Compound & System & Method & Remark & Fermi-referenced Ir 4f7/2 XPS binding energy calibrated to a single measured peak [eV] & Ir 4f7/2 binding energy shift relative to the substrate peak [eV] & Ir 4f7/2 initial-state shift vs. the substrate line [eV] & Screening component of the substrate-referenced iridium 4f7/2 binding-energy shift [eV] \\
\hline
(111) surface of iridium with 25% of its fcc hollows occupied by oxygen in a 2×2 superstructure & surface Ir atom (bonded to 9 Ir, and to I and Hf of the adsorbate; 1.2 Å below the adsorbate-free surface's top heavy atom) beside intact adsorbed HfI4, areal coverage of 0.98 per square nanometer & r2SCAN ΔSCF on r2SCAN+rVV10 geometries & its lab check passed, but had no case like this; partly dissociated, with a bond stretched by over 18%; at best metastable, as a reacted form is lower; a bond of the surface opens & 60.51 & -0.30 & -0.34 & 0.04 \\